First-principles data

When a vacuum-separated HfO₂ (011) slab containing 8 cation planes and constructed from the non-centrosymmetric orthorhombic structure (space group Pca2_1) (polar axis c, with 1 × (O added as a peroxide) on each face per 37 Å² cell) is calculated with r2SCAN+rVV10 (remark: not checked against measurements; it may have no barrier to the lower form; only metastable), the mean bond length of O bound to 3 cations (at the polarization's negative face) is 2.12 Å, the mean Bader charge of O bound to 3 cations (at the polarization's negative face) is -1.31 e, the mean bond length of peroxide O bound to 2 cations (at the polarization's negative face) is 2.18 Å and the mean Bader charge of peroxide O bound to 2 cations (at the polarization's negative face) is -0.68 e.